Calculated properties

Pu₂Ni intermetallic in P6̄2m, no. 189 by PBEsol (remark: not the ground state; doubtful: the result may have an error that comes from the set-up or the analysis) -> Ni-site bond distance averaged over the first neighbor shell 2.781 Å
Ni2AgS4 in P2/m by r2SCAN -> Ni-site bond distance averaged over the first neighbor shell 2.259 Å